| crystal | space group | system | method | result | measured |
|---|---|---|---|---|---|
| Pt3TiSc2 | No. 123 | - | r²SCAN | E_form -1.15 eV atom⁻¹ | - |
| chalcopyrite GaAgSe2 | - | temperature: 300, mass of: Ag, mass: 63.5 | Boltzmann equation in r²SCAN, with Ag's mass set to 63.5 | average lattice thermal conductivity at 300 K (BTE, r2SCAN) with the atomic mass of one element changed 1.11 W/(m K); largest eigenvalue of κ_lat (r2SCAN, phonon BTE, T = 300 K, one element's mass altered) 1.16 W/(m K); lowest directional κ_L at 300 K (r2SCAN, phonon BTE, mass of one element altered) 1.01 W/(m K); lattice thermal conductivity anisotropy κ_max/κ_min at 300 K with one element's mass changed (BTE, r2SCAN) 1.14; mean phonon thermal conductivity of the isotopically pure crystal at 300 K from the Boltzmann transport equation in r2SCAN, with the mass of one element altered 1.12 W/(m K); average frequency-normalised phonon broadening at 300 K from Boltzmann transport in r2SCAN with a modified mass for one element 5.20 % | - |
| Ga2BaSiSe6 | No. 1 | - | HSE | calculated E_gap 3.15 eV | Ga2BaSiSe6 (trigonal, R3): band gap = 2.88 eV |
| In2AlP3 | I-4m2 | - | DD-RSH-CAM with spin-orbit coupling | calculated E_gap 2.14 eV | - |